When Pd₃VTe₄ in R3m is calculated with r2SCAN+rVV10, the reflectance (λ = 450 nm) is 42 %, the reflectance (λ = 550 nm) is 41 %, the reflectance (λ = 633 nm) is 43 % and the reflectance (λ = 650 nm) is 43 %. We ran DFT-r2SCAN on ErPt in Pnma and found that its reflectance (λ = 450 nm) is 47 %, its reflectance (λ = 550 nm) is 43 %, its reflectance (λ = 633 nm) is 46 % and its reflectance (λ = 650 nm) is 47 %. When Li₂Ca₂Ta₃O₁₀ in I4/mmm is calculated with DFT-r2SCAN, the reflectance (λ = 450 nm) is 8 %, the reflectance (λ = 550 nm) is 7 %, the reflectance (λ = 633 nm) is 4 % and the reflectance (λ = 650 nm) is 4 %. When filled skutterudite YFe₄P₁₂ is calculated with DFT-r2SCAN, the reflectance (λ = 450 nm) is 45 %, the reflectance (λ = 550 nm) is 47 %, the reflectance (λ = 633 nm) is 48 % and the reflectance (λ = 650 nm) is 48 %. When ScHfFeCo in P4mm is calculated with DFT-r2SCAN, the reflectance (λ = 450 nm) is 47 %, the reflectance (λ = 550 nm) is 49 %, the reflectance (λ = 633 nm) is 50 % and the reflectance (λ = 650 nm) is 50 %. When Y₄GaSe₂S in P2/m is calculated with DFT-r2SCAN, the reflectance (λ = 450 nm) is 30 %, the reflectance (λ = 550 nm) is 33 %, the reflectance (λ = 633 nm) is 39 % and the reflectance (λ = 650 nm) is 39 %. When BiSc₆Se₃S₂ in C2/m is calculated with DFT-r2SCAN, the reflectance (λ = 450 nm) is 30 %, the reflectance (λ = 550 nm) is 29 %, the reflectance (λ = 633 nm) is 38 % and the reflectance (λ = 650 nm) is 40 %. When CeYCu₂Si₂ in P3̄m1 is calculated with DFT-r2SCAN, the reflectance (λ = 450 nm) is 34 %, the reflectance (λ = 550 nm) is 47 %, the reflectance (λ = 633 nm) is 54 % and the reflectance (λ = 650 nm) is 54 %. When W₄Mo₅Cr in P4/mmm is calculated with DFT-r2SCAN, the reflectance (λ = 450 nm) is 58 %, the reflectance (λ = 550 nm) is 57 %, the reflectance (λ = 633 nm) is 59 % and the reflectance (λ = 650 nm) is 59 %. When Ca₂Pd₃Ga₄Ge in P4̄m2 is calculated with DFT-r2SCAN, the reflectance (λ = 450 nm) is 54 %, the reflectance (λ = 550 nm) is 63 %, the reflectance (λ = 633 nm) is 64 % and the reflectance (λ = 650 nm) is 65 %. We ran DFT-r2SCAN on Ca₂Ag₃AuGa₄ in P4̄m2 and found that its reflectance (λ = 450 nm) is 65 %, its reflectance (λ = 550 nm) is 76 %, its reflectance (λ = 633 nm) is 76 % and its reflectance (λ = 650 nm) is 76 %. We ran DFT-r2SCAN on BaY4In5 in P4/mmm and found that its reflectance (λ = 450 nm) is 59 %, its reflectance (λ = 550 nm) is 59 %, its reflectance (λ = 633 nm) is 60 % and its reflectance (λ = 650 nm) is 60 %.